## clean GaN(10-10) surface, recoil ejection of Ga from the surface, kick along the outward normal to the Ga atom, which has 3 Ga-N bonds to the surface and lies 0.26 Å below the highest atom, 0.99 nm² cell at 0 K, one trajectory after a recoil of 10.3 eV
r2SCAN molecular dynamics results
rise of the Ga (at 98.93 fs): 3.55 Å
rise of the Ga (at 121.38 fs): 4.03 Å
rise of the Ga (at 146.64 fs): 4.51 Å

## the reaction SiH2I2* → SiH2I* + I* on Si-terminated tetragonal MoSi2(112) precovered with 3.6 (Cp) per nm², 1.65 nm² cell
harmonic transition-state theory on optB88-vdW//rev-vdW-DF2 results
remark: the same calculation in rev-vdW-DF2 missed its lab check on clean surfaces' barriers; the layer rearranges into a higher form than its reference, and a lower one may exist; the search may have missed a lower arrangement of the layer
log10 of the forward rate constant in s⁻¹ (200 °C): 0.5
log10 of the forward rate constant in s⁻¹ (300 °C): 2.6
log10 of the forward rate constant in s⁻¹ (400 °C): 4.0
log10 of the backward rate constant in s⁻¹ (300 °C, per site at unit coverages): 3.5
log10 of the reaction probability per collision from the gas (300 °C, if the layer doesn't block it): -9.6

## reaction RhF6* → RhF5* + F* on Si-terminated MnP-type RhSi(011) (axes b < a < c) precovered with 10.1 F per nm², 1.58 nm² cell
optB88-vdW//rev-vdW-DF2 results
remark: the same calculation in rev-vdW-DF2 missed its lab check on clean surfaces' barriers; the layer has a lower arrangement that the search missed; the saddle has no imaginary mode on a rigid slab; a structure isn't fully relaxed; the surface itself rearranges; the layer rearranges into a higher form than its reference, and a lower one may exist; may include a further rebuilding of the surface
energy of the transition state less that on the clean surface, both relative to the gas: 0.84 eV

## wurtzite-type AlN(0001) layer contacted on both sides by grounded NiAl(110) electrodes, 8 cation planes thick, CsCl-type NiAl strained to fit the film, abrupt single-domain model, polarized from bottom to top, with one N moved from the film's outermost layer into the electrode at the bottom interface, one per 42 Å², neutral cell
r2SCAN+rVV10 results
remark: not checked against measurements; the electrode is strained by up to 6.0%; an electrode reconstructed
energy to move that N into the electrode: 4.00 eV
number of electrons that the defect gives the bottom electrode's own atoms (Bader): -1.35
number of electrons that the defect gives the top electrode's own atoms (Bader): 0.06
Bader charge of the moved N: -1.62 e
depth of the moved N past the electrode's first metal plane: 0.56 Å

## Rh(cyclo[C(CHCH3)CHCHCHCH])(cod) adsorbed on Rh(100), cod: 1,5-cyclooctadiene
RPBE//rev-vdW-DF2 results
remark: the same calculation in rev-vdW-DF2 missed its lab check; an adsorbate's ring lies on the surface, and has nearly left its metal; some starts fell apart, so it may be short-lived
formation energy (against Rh(s), CH4(g) and H2(g)): 17.35 eV

## wurtzite ZnO with Cd on 25% of the cation sites, (0001) film at +2% biaxial strain, one quasi-random Zn36Cd12O48 cell
r2SCAN+rVV10 results
mean Bader charge of Cd: 1.22 e

## near-interface Ge dangling bond (back bonds: 2 Ge, 1 O) in HfO2 on Ge(001), 0.4 Å into the Ge from interface 2, the lower (001) face of Ge against HfO2, total charge 0, reaction: Ge-H + H2O → Ge-OH + H2
RPBE results
remark: one path at one site in one model; an end point may not be fully relaxed; may include a change elsewhere in the stack; more than one step, with one saddle converged; the path dips below its start; no saddle lies above both ends; not checked against measurements
forward barrier: 0.00 eV

## clean CoSi2(111) with the surface stacking sequence Si/Co/Si, Ta atom (bonded to 5 F, and to Co and Si of the surface) of intact adsorbed TaF5, coverage 0.91 per nm²
PBEsol ΔSCF on r2SCAN+rVV10 geometries results
remark: not checked against measurements; partly dissociated, with a bond stretched by over 18%; less sure for a transition metal in a compound
core-level Ta 4f7/2 binding-energy shift (relative to Ta bonded to 5 F in gaseous TaF5, after adding the adsorbate-free surface's work function): -4.90 eV